- wurtzite boron nitride: PET-OMat-S (machine-learned potential) (remark: doubtful: it includes the strain energy of another functional's geometry) formation energy -1.2 eV atom⁻¹ [lab value: formation enthalpy = -1.36 eV/atom (w-BN (wurtzitic), 298 K, derived from measured w-BN to h-BN transformation enthalpy, differential scanning calorimetry)]
- FePt$_{2}$Ni in P4/mmm, -1% uniaxial strain along [001]: EAM (force field) mean atomic volume 13 A^3/atom